First-principles data

1. ordered SrTe₀.₇₅Se₁.₂₅ in P1: rev-vdW-DF2 (remark: doubtful: the gap is so narrow that the bands may be inverted) direction-averaged hole mass m_h (harmonic mean) 1.028 m_e
2. Ba2S in P4/nmm, neutral N interstitial, 24-atom cell, Ba-rich: DFT (r2SCAN) formation energy E_f -1.70 eV